Calculated properties

EAM (force field) run on FePd₂Co₂ in R3m, rhombohedral finished: bulk modulus = 173 GPa